bare (10-10) face of beta-Si<sub>3</sub>N<sub>4</sub>, surface Si atom (bonded to 3 N, and to F of the adsorbate; 0.4 Å above the adsorbate-free surface's top heavy atom) beside reacted HF (split into F (on Si) and H (on N)), surface concentration Γ = 0.76 nm⁻² by r2SCAN+rVV10 (remark: other products may be lower) → shortest Si–N bond length 1.69 Å, longest Si–N bond 1.75 Å, silicon–fluorine bond distance to the adsorbate 1.58 Å